InGaZnO4 (amorphous, low density, 5.24 g/cm³), O atom (bonded to 1 In and 2 Ga; 2.81 Å from the defect) at an O vacancy holding one H (charge -1; as H on metal; the missing O was bonded to 2 Ga and 1 Zn; nearest metals Ga at 1.8 Å, Ga at 1.9 Å, Zn at 2.4 Å, Zn at 3.1 Å and Zn at 3.3 Å) by LAK on r2SCAN geometries (remark: such values missed their lab check; a learned potential made the glass; metals trap two of the electrons, and in HSE06 such forms are almost never as stable as charge +1) -> ¹⁷O quadrupolar coupling constant C_Q 6.50 MHz